DFT results

| compound | system | theory | remark | threshold recoil energy [eV] | ratio of the threshold recoil energy to the frozen-atom removal energy |
|---|---|---|---|---|---|
| fluorine-modified silicon (100) (starting surface: clean, p(2×2) asymmetric dimers, amount added: 5.1 atoms/nm²) | recoil ejection of SiF from the surface, recoil group: whole SiF, direction: outward normal, Si-Si bonds to surface: 3, depth of group's Si below highest atom: 1.51 Å, cell: 1.18 nm², temperature: 0 K | r2SCAN molecular dynamics | this method missed its lab check on differences between elements' cohesive energies; a weaker kick sends it skimming sideways, and might free it in the end; the threshold for a recoil of one of its atoms alone could be quite different | 8.03 | 1.30 |